DFT results

With DFT-PBE, we obtain for the Ag_Au defect in gold (Au) in Cmcm (under +0.8% of biaxial strain in the (11-20) plane, 12.5% Ag) a cell parameter along the b axis of 5.101 Å, a cell length c of 4.912 Å and a ⟨d⟩ from the doped site to its 12 NNs of 2.943 Å.
With DFT-PBEsol, we obtain for the Ge_Si defect (site 1 of 4) in silicon dioxide (SiO2) in P1 (1 in 8) a cell parameter along the b axis of 7.165 Å.